Simulation summary

WO3 (R3c)
functional: r2SCAN+U, at 0 K, by one route
spontaneous polarization Ps: 67.7 μC cm⁻²

KOH·H₂O (Cm)
functional: r2SCAN+rVV10, at 0 K, by one route
spontaneous polarization Ps: 31.5 μC cm⁻²

TaVO₅ (tantalum vanadium oxide) (Pnma)
functional: r2SCAN, at 0 K, by one route
spontaneous polarization Ps: 0.0 μC cm⁻²

CdSnF₄ (cadmium tin fluoride) (Aem2)
functional: r2SCAN, at 0 K, by one route
spontaneous polarization Ps: 44.9 μC cm⁻²

KNdGeS₄ (P2₁)
functional: r2SCAN, at 0 K, by one route
spontaneous polarization Ps: 9.3 μC cm⁻²

LiUSiO5 (Cc)
functional: r2SCAN, at 0 K, by one route
spontaneous polarization Ps: 8.1 μC cm⁻²

TaO₂(OH) (Ima2)
functional: r2SCAN+rVV10, at 0 K, by one route
spontaneous polarization Ps: 25.1 μC cm⁻²

Hg₃BrF₅ (Cm)
functional: r2SCAN+D4, at 0 K, by one route
spontaneous polarization Ps: 66.9 μC cm⁻²